## Ta₂SrLiO₆F (space group Imma)
r2SCAN results
first-neighbor distance r(Ta–O): 1.97 Å
first-neighbor distance r(Li–F): 2.11 Å
first-neighbor distance r(Sr–F): 2.43 Å

## Nb6Mo5Ir (space group Immm)
r2SCAN results
volume per atom: 16.6 A^3/atom

## lanthanum cobalt titanium oxide La₂CoTiO₆ (space group P2₁/c)
r²SCAN+U results
stiffness coefficient c11: 281 GPa
stiffness coefficient c12: 119 GPa
stiffness coefficient c13: 131 GPa
stiffness coefficient c22: 224 GPa
stiffness coefficient c23: 115 GPa
stiffness coefficient c33: 261 GPa

## copper chromium oxide CuCr₂O₅ (space group C2/c)
r²SCAN+U results
depth of the opposite-spin VBM below the overall VBM: 0.56 eV
conduction band edge splitting ΔEc between spin channels: 2.22 eV

## hafnium nickel zinc nitride Hf₂NiZnN (space group P4/nmm)
r2SCAN results
Hf 5d contribution to N(EF) in states per eV per Hf atom: 0.50
Ni 3d contribution to N(EF) in states per eV per Ni atom: 0.33
Zn 3d contribution to N(EF) in states per eV per Zn atom: 0.010
N 2p contribution to N(EF) in states per eV per N atom: 0.086

## gadolinium cobalt aluminum sulfide Gd₃CoAlS₇ (space group P6₃)
r2SCAN results
conduction-band density-of-states effective mass: 4.9 m_0
conduction-band effective DOS at room temperature: 2.7e+20 cm^-3
separation between the lowest conduction band and the next one of the same spin: 0.37 eV
E_CBM(opposite spin) − E_CBM: 1.53 eV
hole effective mass mh*: 2.9 m_0
valence band DOS mass: 1.9 m_0

## strontium palladium gallium silicide Sr₂Pd₆GaSi (space group C2/m)
r2SCAN results
lightness (L*): 76
a*: 1
b*: -4
chroma in the CIE L*a*b* colour space: 4

## lithium thallium aluminum selenide Li₂TlAlSe₄ (space group I4̄)
r²SCAN+rVV10 results
bandgap pressure coefficient αP: 37.3 meV/GPa
calculated slope of Eg versus the natural logarithm of volume: -1.38 eV
calculated direct-gap volume deformation potential aV: -1.38 eV
bulk modulus of elasticity: 37.0 GPa

## V₂FeBaNa₂O₈ (space group C2/m)
r²SCAN+U results
first-neighbor distance r(V–O): 1.69 Å
first-neighbor distance r(Fe–O): 2.08 Å
first-neighbor distance r(Na–O): 2.30 Å
first-neighbor distance r(Ba–O): 2.76 Å

## KRbPS₄ (space group P2₁/m)
r²SCAN+rVV10 results
first-neighbor distance r(P–S): 2.00 Å
first-neighbor distance r(K–S): 3.21 Å
first-neighbor distance r(Rb–S): 3.27 Å

## intermetallic ScPt₅ (space group Cmmm)
r2SCAN results
ε″ (interband, 0.5 eV): 102
ε″ (interband, 0.75 eV): 60
ε″ (interband, 1 eV): 50
ε″ (interband, 1.25 eV): 35
ε″ (interband, 1.5 eV): 27
ε″ (interband, 2 eV): 25

## Cr₃GeC₂ (space group P6₃/mmc)
r2SCAN results
volume magnetization μ0M: 0.37 T
spin polarization at the Fermi level: -8 %

## InGa2Sn2 (space group P4/mbm)
r2SCAN results
ε″ (interband, 3 eV): 7.3
ε″ (interband, 5 eV): 1.5

## Rb3Ti3P7S25 (space group P63)
HSE06 results
calculated electronic band gap: 2.30 eV

## Cu5AgAu2 (space group Pbam)
r2SCAN results
formation energy from the elements: -0.01 eV/atom

## intermetallic Pd₁₄CuSn (space group Amm2)
r2SCAN results
Pd 4d electron count per atom (filled states): 9.3
centroid of the occupied Pd 4d PDOS (EF = 0): -2.52 eV
Cu 3d electron count per atom (filled states): 9.8
centroid of the occupied Cu 3d PDOS (EF = 0): -2.20 eV
Sn 5s electron count per atom (filled states): 1.3
centroid of the occupied Sn 5s PDOS (EF = 0): -8.30 eV

## LaY3Pd12 (space group P4/mmm)
r2SCAN results
calculated electronic band gap: 0.00 eV

## protactinium ruthenium phosphide PaRuP (space group P6̄m2)
r2SCAN results
formation energy from the elements: -1.09 eV/atom

## molybdenum iridium boride Mo₂IrB₂ (space group P4/mbm)
r2SCAN results
density of electronic states at εF: 0.37 per eV per atom

## K2Ge3Te5 (space group C2/m)
r²SCAN shifted to the HSE06 gap + SOC results
long-wavelength index of refraction: 4.06
electronic contribution to the dielectric constant: 16.5
n(589 nm): 3.02
birefringence Δn at long wavelengths: 2.233
birefringence value (Δn) at λ = 589 nm: 0.764
energy at which direct absorption first reaches 1 per micrometre: 0.39 eV

## Ni4Pt5Zn (space group P4/mmm)
r2SCAN results
first-neighbor distance r(Ni–Pt): 2.62 Å
first-neighbor distance r(Pt–Zn): 2.68 Å

## sodium thallium niobium selenide Na₂TlNbSe₄ (space group Fmm2)
r²SCAN+rVV10 results
energy offset between the first and second valence bands: 0.01 eV

## orthorhombic Co₂P
r2SCAN results
bulk elastic modulus: 205 GPa

## niobium rhodium silicide Nb₂RhSi₂ (space group P4/mbm)
r2SCAN results
unscreened Drude ħω_p: 2.90 eV
lowest plasmon energy: 20.69 eV
opaque-surface solar absorptance α_sol: 44 %
daylight transmittance of a 10 nm film: 20 %
spectral width of the indefinite-permittivity range: 0.00 eV
average imaginary part of the interband relative permittivity (800–2500 nm): 36

## C3H14AgClN6OS3 (space group P-1)
r²SCAN+rVV10 results
stiffness coefficient c45: 0.4 GPa
stiffness coefficient c46: -1.8 GPa
stiffness coefficient c56: -1.0 GPa

## intermetallic Co₂WAl (space group P4/mmm)
r2SCAN results
Vzz(Co): 0.56 ×10²¹ V/m²
ηQ(Co): 0.00
Co quadrupolar coupling magnitude: 5.64 MHz
highest-frequency Co NQR line: 1.21 MHz
Vzz(W): 9.38 ×10²¹ V/m²
ηQ(W): 0.00

## vanadium ruthenium arsenide VRuAs (space group Pnma)
r2SCAN results
volume per atom: 14.6 A^3/atom

## barium gallium nitride Ba₆Ga₅N (space group R3̄c)
r2SCAN results
mean atoms-in-molecules (AIM) charge on Ba: 1.12 e
mean atoms-in-molecules (AIM) charge on Ga: -0.97 e
mean atoms-in-molecules (AIM) charge on N: -1.84 e

## intermetallic Zr₄Rh₃Pd (space group Pm)
r2SCAN results
density of electronic states at εF: 0.81 per eV per atom

## ZnPO₃F (space group P1̄)
r2SCAN results
formation energy from the elements: -2.32 eV/atom

## thallium silver ruthenium bromide TlAg₂RuBr₈ (space group P2/m)
HSE06 results
max abs(m) in Ru atomic spheres: 0.75 μ_B

## Pr3OsI3 (space group P21/m)
r²SCAN+rVV10 shifted to the HSE06 gap results
remark: 4f levels left out
calculated E_onset − Eg: 0.05 eV
energy at which direct absorption first reaches 10 per micrometre: 0.54 eV
optical absorption coefficient for vertical transitions at a wavelength of 589 nm: 19 per μm
ideal solar cell efficiency η (thickness L = 0.5 μm, direct absorption): 9.8 %